PET-MAD-S 1.6 (machine-learned potential) run on cubic Cu3AsS4 (P-43m), +2% biaxial strain parallel to (111) finished: strain energy E_s = 6.866 meV/atom, mean biaxial stress (tension positive) = 2.891 GPa
Hartree-Fock run on trigonal Sc2In3Ga3N8 (P3m1) (remark: without LO-TO splitting) finished: top zone-centre optical mode = 790 cm-1
HSE06 hybrid DFT run on HfAgZn (P-6m2) finished: E_f = -0.05 eV/atom
r2SCAN meta-GGA run on Ga5NP4 (Imm2), on the lattice of Al5NP4 finished: mean distance to the closest neighbouring atom = 2.197 Å, mean first-shell distance at the Ga site = 2.233 Å
PBEsol+D3(BJ) run on tetragonal CdHg3Te4 (P-4m2) finished: volume = 33.2 Å3/atom
PBEsol+DMFT run on tetragonal NbCuIn2 (P4/mmm) finished: maximum long-time d-shell magnetic moment in the paramagnetic phase = 0.093 Bohr magnetons, largest equal-time local magnetic moment of any d shell = 1.755 Bohr magnetons, m*/m_band = 1.105
r²SCAN+D3(BJ) run on IrTeCl (P3m1) finished: calculated energy band gap = 1.45 eV
PET-OMAD-S (machine-learned potential) run on W4Ag (I4/m) finished: wavenumber of the lowest-lying optical phonon at the Brillouin zone centre (negative if imaginary) = 129.0 cm-1
HISS run on Be3ZnS3Te (R3m) finished: calculated lowest direct band-gap energy E_dir = 2.834 eV, directionally averaged hole effective mass (harmonic mean) = 0.396 m0
PET-OMat-S (machine-learned potential) run on AuAg2Zn (I-4m2) finished: stiffness matrix element C11 = 98.93 GPa, stiffness matrix element C12 = 101.8 GPa, stiffness matrix element C13 = 92.48 GPa, stiffness matrix element C33 = 112.3 GPa, stiffness matrix element C44 = 29.94 GPa
r2SCAN meta-GGA run on tetragonal InGaSb2 (P4/nmm) finished: lattice constant a = 5.736 Å, lattice parameter c = 6.391 Å, density = 6.760 g/cm^3, mean distance to the closest neighbouring atom = 2.914 Å, average distance between Sb and its 5 nearest neighbours = 2.941 Å
MACE-MPA-0 (machine-learned potential) run on tetragonal K2MgSnS4 (I-42m) finished: volume = 26.2 Å3/atom
vdW-DF-C09 run on rhombohedral AlRhF6 (R-3), +1.5% uniaxial strain parallel to [1-100] finished: strain energy E_s = 0.553 meV/atom, σ (uniaxial, tension positive) = 1.221 GPa
HSE06 hybrid DFT run on monoclinic Ba2CdIn2O6 (C2/m) (remark: doubtful) finished: directionally averaged hole effective mass (harmonic mean) = 1.569 m0
r2SCAN meta-GGA run on trigonal KNaSnF6 (P312) finished: calculated lowest direct band-gap energy E_dir = 6.588 eV
AM05 run on tetragonal MoAl (P4/mmm) finished: near-Fermi-level density of states (DOS, window half-width ≈ 0.2 eV) = 0.664 states/eV per atom, average Fermi velocity = 6.853 10⁵ m/s